DFT results

An interstitial N atom in ordered Ga0.875Al0.125As in F-43m (ordered alloy) was studied in r²SCAN, where its nearest-neighbour N–As distance, charge state +1 equals 1.78 Å, its nearest-neighbour N–As distance, charge state 0 equals 1.85 Å and its nearest-neighbour N–Al distance, charge state -1 equals 1.83 Å.